formula, symmetry, theory, remark, result
ZnMnO3, R-3, PBEsol, -, ΔEf -1.7 eV/atom
Cs1 O2 Sc1, P4/nmm, vdW-DF-cx, without LO-TO splitting, ω_max(Γ) 764 cm⁻¹
Na2AlGaS4, I-4, r²SCAN, -, ε(0) 8
Ag7 Cu1 P4, P-43m, PBEsol, -, cell volume per atom 17 Å³/atom